Computed values

* 3C-SiC, I-on-C substitution (IC), defects of charge +1 at 1 × 10²⁰ cm⁻³, no scattering by free electrons or holes: PBEsol (partly with r2SCAN force constants) + T-matrix and Boltzmann transport (remark: the same calculation in r2SCAN missed its lab check on dopants that give free carriers; the defect's scattering is probably a little low; may not be converged in the phonon mesh; from a small supercell, whose images affect the defect strongly) lattice thermal conductivity at 200 K 203 W/(m K), lattice thermal conductivity at 400 K 136 W/(m K), lattice thermal conductivity at 600 K 103 W/(m K)